DFT results

GaIn4PAs4 (Cm) | PET-OMat-S (machine-learned potential) | volume 27.9 Å³ per atom